r2SCAN+rVV10 run on RbScInSe3 (No. 12), anion: Se finished: reaction energy for hydrolysis to H2Se = -0.58 eV per H₂O
r2SCAN+rVV10 run on KSc2InSe4 (P2/m), anion: Se finished: reaction energy for hydrolysis to H2Se = -0.60 eV per H₂O